Simulation summary

Within GGA-PBEsol, Ti at the Σ3(111)[1-10] symmetric tilt CTB of fcc Ir (1.3 at/nm² of solute) (remark: the same calculation in r2SCAN missed its lab check) is found to have a most negative segregation energy among the sites, from the most stable site in bulk Ir (negative = attractive) of -0.13 eV.